{"compound": "(0001)-oriented wurtzite-phase ZnO, surface-hydroxylated to 5.6 bridging OH groups/nm²", "system": "surface Zn atom (bonded to 4 O, and to F of the adsorbate; 1.2 Å below the adsorbate-free surface's top heavy atom) beside intact adsorbed BF3, at a coverage of 0.92/nm²", "method": "r2SCAN on r2SCAN+rVV10 geometries", "remark": "the slab has an unscreened polarization field; a bond of the surface opens", "Bader charge of Zn (ground state) [e]": 1.35, "Bader charge of Zn (with the core hole, counting its charge) [e]": 1.93}
{"compound": "PtAl2", "space_group": "Fm-3m", "system": "Zn diffusion via vacancies, Al-site substitutional–vacancy pair, vacancy also on the Al site", "method": "r2SCAN", "Bader charge of Zn (in the lowest state) [e]": 0.41, "magnetic moment of Zn (in the lowest state) [μB]": 0, "relaxation volume (in the lowest state) [Å³]": -5.4, "shortest Zn-Pt distance (in the lowest state) [Å]": 2.58, "shortest Zn-Al distance (in the lowest state) [Å]": 2.93}
{"compound": "Zn interstitial in a-Ta3N5", "system": "q = +2, average of the lowest-energy sites of the cells", "method": "r2SCAN", "remark": "a learned potential made the glass", "Bader charge of Zn [e]": 1.21, "net spin moment [μB]": 0.0}
{"compound": "Zn_Ta in a-Ru50Ta50", "system": "site-averaged", "method": "r2SCAN", "remark": "a learned potential made the glass", "Bader charge of Zn [e]": 0.03, "Bader volume of Zn [Å³]": 13.2, "magnetic moment of Zn [μB]": 0, "distance from Zn to its nearest atom [Å]": 2.64}